Computed values

diamond cubic Si (Fd-3m) was studied in DFT (PBEsol), where its Poisson's ratio (Hill average) equals 0.231, its Vickers hardness (empirical estimate) equals 9.304 GPa, its longitudinal speed of sound in a polycrystal equals 8.696 km/s, its transverse speed of sound in a polycrystal equals 5.145 km/s and its elastic Debye temperature equals 624.7 K. When it is measured, the Poisson's ratio is 0.223, the microindentation hardness is 1150 kgf/mm², the longitudinal speed of sound is 8.95 km/s (298 K, isotropic average from elastic moduli), the transverse speed of sound is 5.84 km/s and the Debye temperature is 640 K (diamond, 300 K). Within DFT (PBEsol), Au5 Cd1 (F$\bar{4}$3m, No. 216) is found to have a Poisson's ratio (Hill average) of 0.417, a longitudinal speed of sound in a polycrystal of 3.220 km/s, a transverse speed of sound in a polycrystal of 1.217 km/s and an elastic Debye temperature of 155.0 K. AlSb (F-43m) (at 2 GPa) was studied in DFT (PBEsol), where its Poisson's ratio (Hill average) equals 0.298, its longitudinal speed of sound in a polycrystal equals 4.816 km/s, its transverse speed of sound in a polycrystal equals 2.584 km/s and its elastic Debye temperature equals 282.4 K. In experiments on AlSb (F-43m) at ambient pressure, the Poisson's ratio is 0.26 (polycrystal, 298 K), the longitudinal speed of sound is 4.91 km/s, the transverse speed of sound is 2.84 km/s and the Debye temperature is 292 K. Rh3 Ti1 (Pm$\bar{3}$m, No. 221) was studied in DFT-LDA, where its Poisson's ratio (Hill average) equals 0.269, its longitudinal speed of sound in a polycrystal equals 6.589 km/s, its transverse speed of sound in a polycrystal equals 3.701 km/s and its elastic Debye temperature equals 515.5 K. Experimentally, Rh3 Ti1 (Pm-3m) has a Debye temperature of 526 K (calorimetric). Within DFT (PBEsol), NaCl-type SrS (under biaxial strain of -0.75% in the (001) plane) is found to have a Poisson's ratio (Hill average) of 0.239, a longitudinal speed of sound in a polycrystal of 5.231 km/s, a transverse speed of sound in a polycrystal of 3.062 km/s and an elastic Debye temperature of 340.2 K. Within revPBE, NaCl-type MgSe is found to have a Poisson's ratio (Hill average) of 0.221, a longitudinal speed of sound in a polycrystal of 5.228 km/s, a transverse speed of sound in a polycrystal of 3.127 km/s and an elastic Debye temperature of 371.3 K. rock salt BaTe (Fm$\bar{3}$m, No. 225) (under biaxial strain of -1% in the (001) plane) was studied in DFT (PBEsol), where its Poisson's ratio (Hill average) equals 0.273, its longitudinal speed of sound in a polycrystal equals 3.341 km/s, its transverse speed of sound in a polycrystal equals 1.867 km/s and its elastic Debye temperature equals 179.2 K. Within DFT (PBE), rock-salt RbH (Fm-3m) is found to have a Poisson's ratio (Hill average) of 0.200, a longitudinal speed of sound in a polycrystal of 2.962 km/s, a transverse speed of sound in a polycrystal of 1.815 km/s and an elastic Debye temperature of 197.2 K.